First-principles data

DFT-r2SCAN predicts that Ta2RhIrSn2 (No. 6) has a number of 5d electrons per tantalum atom in filled states of 3.8, a band center ε_5d − E_VBM of occupied Ta states of -2.02 eV, a number of 4d electrons per rhodium atom in filled states of 8.3, a band center ε_4d − E_VBM of occupied Rh states of -2.91 eV, a number of 5d electrons per iridium atom in filled states of 8.0 and a band center ε_5d − E_VBM of occupied Ir states of -3.10 eV. DFT-r2SCAN predicts that Co2NiRh (No. 51) has a reflectance (λ = 450 nm) of 66 %, a reflectance (λ = 550 nm) of 66 %, a reflectance (λ = 633 nm) of 68 % and a reflectance (λ = 650 nm) of 68 %.